Simulation summary

Formula  Space group  Theory  States at the Fermi level [per eV per atom]
orthorhombic Ba6Au3O  Cmc21, #36  r²SCAN  0.80
monoclinic Rh5Pt12Ag  C2/m, #12  r²SCAN  1.20
tetragonal PdTeI  P42/mmc, #131  r²SCAN+rVV10  0.31
tetragonal Nb4CoNi  P4/mcc, #124  r²SCAN  1.03